Calculated properties

| Crystal | Symmetry | Case | Theory | Remark | Work function [eV] |
|---|---|---|---|---|---|
| tetragonal Y-Hf-Ga compound Y2HfGa2(100) | P4/mbm | thickness t = 14.5 Å | r2SCAN+SOC | - | 3.20 |
| Au-Sn-Bi compound Au2SnBi | - | (001)-oriented film, thickness ≈ 8 Å, indexed as {10-10} in the underlying hexagonal cell, Sb substituted for the outermost Bi | r2SCAN | - | 4.91 |
| monoclinic Ca-Mg-Zn compound CaMg2Zn9(100) | C2/m | thickness t = 8.5 Å | HSE06 | - | 4.15 |
| Ni-Au-In compound NiAu2In | - | (100)-oriented film, film thickness ca. 8 Å, Miller indices {110} in the underlying tetragonal lattice, Sn substitution at the outermost In positions | r2SCAN | - | 4.74 |
| Mg-Rh-Bi compound Mg5Rh6Bi | - | (010)-oriented film, slab thickness ca. 13 Å, Miller indices {110} in the underlying cubic lattice, Li substitution at the outermost Mg positions | PBEsol | - | 4.20 |
| tetragonal La-Ag-Cu compound La4Ag3Cu(110) | P4/mmm | thickness t = 13.1 Å | HSE06 | - | 2.85 |
| Ta3W4Cr | P4/mmm | (110) surface, 11.1 Å film | HSE06 | - | 4.89 |
| tetragonal Ta-W compound TaW6(101) | I4/mmm | thickness t = 9.4 Å | r2SCAN+SOC | - | 4.12 |
| CaNi2P4 | Fddd | (010) surface, 11.5 Å film | HSE06 | - | 3.91 |
| Ti-Co-Al compound TiCo2Al | - | (100)-oriented film, thickness t ≈ 9 Å (ordered-cell indices) | HSE06 | doubtful: the cells may be in different spin or electronic states, so their differences needn't come from the stated change | 4.44 |
| orthorhombic ZrCuGe (zirconium copper germanide) | Pnma | (001) surface plane, thickness t = 3.7 Å | r2SCAN | - | 3.41 |
| orthorhombic Ca-Mg-In compound Ca3Mg2In3(010) | Immm | thickness t = 9.8 Å | HSE12s | - | 3.21 |
| CaRuCoSi2 | I-4m2 | (100) surface, 12.0 Å film | PBEsol | - | 4.27 |
| Zr2CuZn6 | P-3m1 | (10-10) surface, 9.3 Å film | r2SCAN | - | 3.82 |
| tetragonal Nb-Fe-Ni-Ga compound NbFeNiGa(100) | I-4m2 | thickness t = 7.7 Å | r2SCAN | - | 4.33 |
| hexagonal Ti4NiGaN2 (titanium nickel gallium nitride) | P-6m2 | (11-20) surface plane, thickness t = 5.9 Å | r2SCAN | - | 3.22 |